When AlB2FeO6 in R-3 (temperature: 300, grain: 20, mass of: Al, mass: 55.9) is calculated with Boltzmann equation in r2SCAN+U, with Al's mass set to 55.9 (remark: without scattering by spins), the κ_lat,b(300 K) from r²SCAN+U BTE calculations with the mass of one atomic species changed is 20.50 W/(m·K), the lattice thermal conductivity along the c axis at 300 K (BTE, r2SCAN+U, one element's mass altered) is 17.56 W/(m·K) and the directionally averaged κL (300 K, 20 nm grains, r²SCAN+U phonon BTE, one element's mass modified) is 7.47 W/(m·K).
When MgNiO2 in P4/mmm (temperature: 300, mass of: Mg, mass: 58.7) is calculated with Boltzmann equation in r2SCAN+U, with Mg's mass set to 58.7 (remark: without scattering by spins), the κ_lat,b(300 K) from r²SCAN+U BTE calculations with the mass of one atomic species changed is 39.65 W/(m·K) and the lattice thermal conductivity along the c axis at 300 K (BTE, r2SCAN+U, one element's mass altered) is 35.45 W/(m·K).
We ran Boltzmann equation in r2SCAN+U, with O's mass set to 51 on OV in Pmmn (temperature: 300, mass of: O, mass: 51.0) (remark: without scattering by spins) and found that its κ_lat,b(300 K) from r²SCAN+U BTE calculations with the mass of one atomic species changed is 60.37 W/(m·K) and its lattice thermal conductivity along the c axis at 300 K (BTE, r2SCAN+U, one element's mass altered) is 59.61 W/(m·K).
We ran Boltzmann equation in r2SCAN+U, with Mg's mass set to 65.4 on Cu4MgO12Ta3 in R3 (temperature: 300, mass of: Mg, mass: 65.4) (remark: without scattering by spins) and found that its κ_lat,b(300 K) from r²SCAN+U BTE calculations with the mass of one atomic species changed is 4.45 W/(m·K) and its lattice thermal conductivity along the c axis at 300 K (BTE, r2SCAN+U, one element's mass altered) is 4.65 W/(m·K).
When O9SrV4 in P4/n (temperature: 300, mass of: Sr, mass: 24.3) is calculated with Boltzmann equation in r2SCAN+U, with Sr's mass set to 24.3 (remark: without scattering by spins), the κ_lat,b(300 K) from r²SCAN+U BTE calculations with the mass of one atomic species changed is 10.81 W/(m·K) and the lattice thermal conductivity along the c axis at 300 K (BTE, r2SCAN+U, one element's mass altered) is 3.96 W/(m·K).
We ran Boltzmann equation in r2SCAN+U, with Al's mass set to 96 on AlB2MoO6 in R-3 (temperature: 300, mass of: Al, mass: 96.0) (remark: without scattering by spins) and found that its κ_lat,b(300 K) from r²SCAN+U BTE calculations with the mass of one atomic species changed is 29.53 W/(m·K) and its lattice thermal conductivity along the c axis at 300 K (BTE, r2SCAN+U, one element's mass altered) is 23.70 W/(m·K).
We ran Boltzmann equation in r2SCAN+U, with Bi's mass set to 55 on Bi3Ni2MnO3(PO4)3 in P-1 (temperature: 300, mass of: Bi, mass: 55.0) (remark: without scattering by spins) and found that its κ_lat,b(300 K) from r²SCAN+U BTE calculations with the mass of one atomic species changed is 3.54 W/(m·K) and its lattice thermal conductivity along the c axis at 300 K (BTE, r2SCAN+U, one element's mass altered) is 3.80 W/(m·K).
We ran Boltzmann equation in r2SCAN+U, with Pt's mass set to 106 on MnPdPt2O6 in Cmmm (temperature: 300, mass of: Pt, mass: 106.0) (remark: without scattering by spins) and found that its κ_lat,b(300 K) from r²SCAN+U BTE calculations with the mass of one atomic species changed is 21.59 W/(m·K) and its lattice thermal conductivity along the c axis at 300 K (BTE, r2SCAN+U, one element's mass altered) is 36.24 W/(m·K).
We ran Boltzmann equation in r2SCAN+U, with Ga's mass set to 27 on GaMoO3 in P63/mmc (temperature: 300, grain: 20, mass of: Ga, mass: 27.0) (remark: without scattering by spins) and found that its κ_lat,b(300 K) from r²SCAN+U BTE calculations with the mass of one atomic species changed is 56.81 W/(m·K), its lattice thermal conductivity along the c axis at 300 K (BTE, r2SCAN+U, one element's mass altered) is 39.62 W/(m·K) and its directionally averaged κL (300 K, 20 nm grains, r²SCAN+U phonon BTE, one element's mass modified) is 11.23 W/(m·K).
We ran Boltzmann equation in r2SCAN+U, with Cd's mass set to 54.9 on CdMn7In16O32 in P-43m (temperature: 300, grain: 50, mass of: Cd, mass: 54.9) (remark: without scattering by spins) and found that its κ_lat,b(300 K) from r²SCAN+U BTE calculations with the mass of one atomic species changed is 18.97 W/(m·K), its lattice thermal conductivity along the c axis at 300 K (BTE, r2SCAN+U, one element's mass altered) is 18.97 W/(m·K) and its directionally averaged κL (300 K, 50 nm grains, r²SCAN+U phonon BTE, one element's mass modified) is 5.46 W/(m·K).
When NiO3Pt in R-3 (temperature: 300, mass of: Pt, mass: 58.7) is calculated with Boltzmann equation in r2SCAN+U, with Pt's mass set to 58.7 (remark: without scattering by spins), the κ_lat,b(300 K) from r²SCAN+U BTE calculations with the mass of one atomic species changed is 27.41 W/(m·K) and the lattice thermal conductivity along the c axis at 300 K (BTE, r2SCAN+U, one element's mass altered) is 19.98 W/(m·K).
When HfMn2O6 in P-31m (temperature: 300, mass of: Hf, mass: 91.2) is calculated with Boltzmann equation in r2SCAN+U, with Hf's mass set to 91.2 (remark: without scattering by spins), the κ_lat,b(300 K) from r²SCAN+U BTE calculations with the mass of one atomic species changed is 24.22 W/(m·K) and the lattice thermal conductivity along the c axis at 300 K (BTE, r2SCAN+U, one element's mass altered) is 20.71 W/(m·K).